A freestanding sheet of MgSnGe2O4 was studied in r2SCAN (remark: doubtful: the cell and its end members may not have kept one structure), where its mixing energy relative to isostructural MgSn3O4 and MgGe3O4 sheets equals -2.986 meV per atom.